DFT results

Calculations on Ag substituting for Ni in L12 PtNi3 in Pm-3m (1 in 24) with DFT-r2SCAN yield a density of states within about 0.4 eV of the Fermi level of 1.107 states/eV per atom, a spin polarisation near the Fermi level of -71.28 %, a net spin moment of the cell of 21.87 μB and a largest spin moment on one atom of 0.927 μB. Calculations on a neutral N interstitial in Hf2InN in R3m (28-atom cell) with DFT-r2SCAN yield a density of states within about 0.4 eV of the Fermi level of 0.364 states/eV per atom. With DFT-HSE06, we obtain for Chevrel-phase KMo6S8 a density of states within about 0.4 eV of the Fermi level of 0.437 states/eV per atom. Calculations on O incorporated on the P sublattice (O_P) (9-fold site) in calcium ruthenium phosphide CaRu6P4 in P-6m2, no. 187 (site fraction 1/12) with HISS yield a density of states within about 0.4 eV of the Fermi level of 0.349 states/eV per atom. With DFT-HSE06, we obtain for Ga substituting for Sn (next to 4 Hf, 4 Nb and 1 Zr) in HfZrNb2Sn2 in I4mm (1 in 10) a density of states within about 0.4 eV of the Fermi level of 0.477 states/eV per atom. With r2SCAN+D3(BJ)-ATM, we obtain for a neutral Sb-on-Hf antisite (Sb_Hf) in HfSbSe4 in C2/m, no. 12 (36-atom host supercell) a density of states within about 0.4 eV of the Fermi level of 0.315 states/eV per atom. With rev-vdW-DF2, we obtain for ordered Zr0.25Ti0.75Se2 in P2/m, no. 10 a density of states within about 0.4 eV of the Fermi level of 0.342 states/eV per atom. With HISS, we obtain for a neutral Sc vacancy (V_Sc) (site 3 of 3) in scandium oxide Sc5O2 in P-1, no. 2 (28-atom host supercell) a density of states within about 0.4 eV of the Fermi level of 0.582 states/eV per atom. Calculations on Hf incorporated on the Zr sublattice (Hf_Zr) in Zr-Au-In compound ZrAuIn in P6_3mc, no. 186 (site fraction 1/12) with EV93 yield a density of states within about 0.4 eV of the Fermi level of 0.354 states/eV per atom. Calculations on La6GeTe3S2 in C2/m, no. 12 with DFT (LDA) yield a density of states within about 0.4 eV of the Fermi level of 0.428 states/eV per atom. With DFT-r2SCAN, we obtain for Mg incorporated on the In sublattice (Mg_In) in Au-Ag-In compound AuAgIn in I4mm, no. 107 (Mg doping level: 11.1%) a density of states within about 0.4 eV of the Fermi level of 0.297 states/eV per atom. Calculations on Y2Pt2Pd4B in I4/mmm with r2SCAN+rVV10 yield a density of states within about 0.4 eV of the Fermi level of 0.342 states/eV per atom.